First-principles data

According to BEEF-vdW, SnPd₂Li in Fm3̄m has a DOS within ~0.2 eV of EF of 0.414 states/eV per atom and an average band velocity magnitude at EF of 8.477 10⁵ m/s. At the TASK level, AlGaInN₃ in Pmm2 shows a me* of 0.21 m0. At the revPBE0 level, RhLi₃O₄ in Cmmm (-2% (010) biaxial strain) shows a magnetic moment of 0.0 μB per atom. At the DFT-HSE06 level, Nb₄Ta in I4/mmm (using the TaMo₄ cell parameters) shows a DOS within ~0.2 eV of EF of 1.085 states/eV per atom. At the SCAN+rVV10 level, Sc2IrCu in Fm-3m shows a ΔEf of -0.8 eV atom⁻¹. According to DFT-HSE06, ZnCdTe₂ in R3m has a theoretical minimum direct band gap of 1.633 eV. At the HISS level, 1T-PdSe2 in P-3m1 (+2.25% shear strain between [0001] and [1-100]) shows a DOS within ~0.2 eV of EF of 0.258 states/eV per atom, an average band velocity magnitude at EF of 4.530 10⁵ m/s, a strain energy of 0.719 meV/atom and a shear stress τ of 0.489 GPa. According to BEEF-vdW, PtRhMo₂ in Pmmm has a volume of 15 A^3/atom. According to DFT-PBEsol, LaRhPdAu in Pmmm has an electron-phonon resistivity at 300 K of 14 uOhm cm. According to DFT-r2SCAN, Ga₅N₂As₃ in R3m (at p = 3 GPa) has an a of 3.656 Å, a unit cell dimension c of 45.08 Å, a density ρ of 5.742 g/cc, a mean distance to the closest neighbouring atom of 2.152 Å, a min. Ga–1NN distance of 1.922 Å and a largest Ga–ligand distance in the first coordination shell of 2.415 Å. According to DFT-PBEsol, AgCd in P4/nmm (using the AuAg cell parameters) has a DOS within ~0.2 eV of EF of 0.260 states/eV per atom, an average band velocity magnitude at EF of 12.01 10⁵ m/s, a Drude plasma energy ħω_p averaged over directions of 9.082 eV, a bare in-plane plasma frequency ωp,ab of 9.225 eV, a Drude plasma frequency for light polarized along c of 8.789 eV and a bulk resistivity × MFP, directional mean of 8.631 10⁻¹⁶ Ω m². At the DFT-PBEsol level, AlGaPt₂Sr in I4̄m2 (remark: without LO-TO splitting) shows a maximum zone-center phonon frequency (no LO-TO splitting) of 279 cm⁻¹. According to rVV10, Pt2Si2S3O3 in Cm has a volume of 17 A^3/atom. At the DFT (LDA) level, Hf₂PbSrS₅O in Imm2 (remark: doubtful: it includes the strain energy of another functional's geometry) shows an enthalpy of mixing ΔH_mix from the Imm2 end members SrPbHf₂O₆ and SrPbHf₂S₆ of 47.87 meV/atom. According to DFT-PBEsol, GaAlZn₂Ag₂Te₆ in P1 has a Hill-averaged shear modulus GH of 19.27 GPa, a Young's modulus (Voigt–Reuss–Hill average) of 51.14 GPa, an ω_max(Γ) of the simulation cell of 320.7 cm⁻¹, an enthalpy of mixing ΔH_mix from the Cm end members AgZnGaTe₃ and AgZnAlTe₃ of 0.222 meV/atom, a Poisson's ratio (Voigt–Reuss–Hill average) of 0.327 and a longitudinal acoustic velocity (polycrystalline average) of 3.619 km s⁻¹. According to WC, YAl2N3 in Cmc21 (on the lattice of InAl2N3) has a theoretical minimum direct band gap of 2.690 eV. According to DFT (LDA), CuAsS in P3̄m1 (-2.4% (101̄0) biaxial strain) (remark: without LO-TO splitting) has a maximum zone-center phonon frequency (no LO-TO splitting) of 380 cm⁻¹. At the r2SCAN+D3(BJ) level, 1T-TaS₂ shows a lowest optical phonon frequency at Γ (imaginary shown as negative) of 224.9 cm⁻¹. At the DFT-r2SCAN level, Si₂CN₄ in Aea2 (+2.25% [001]/[100] shear strain) shows a theoretical band gap of 4.9 eV. At the DFT-r2SCAN level, Sn₅Si₃ in Pm shows a volume of 29 A^3/atom. At the DFT-r2SCAN level, CoFeMn₂Ba₂P₄ in C222 (remark: without LO-TO splitting) shows a maximum zone-center phonon frequency (no LO-TO splitting) of 431 cm⁻¹. According to PBEsol+U, HgLi₄N₂ in R3̄m has a volume of 11 A^3/atom. According to PET-OMat-S (machine-learned potential), Co3Al2Ge2 in Immm has a ΔEf of -0.4 eV atom⁻¹. According to DFT-PBEsol, CuNi₂Ru in P6̄m2 (+0.5% (112̄0) biaxial strain) (remark: without LO-TO splitting) has a maximum zone-center phonon frequency (no LO-TO splitting) of 282 cm⁻¹.